DFT results

PBE+D3(BJ) gives tetragonal AlPS2Se2 (P-4) a calculated E_gap of 1.64 eV.
GGA-PBEsol gives tetragonal TiGeO4 (I-4m2) (periodic 1/1 multilayer) a calculated E_gap of 2.48 eV.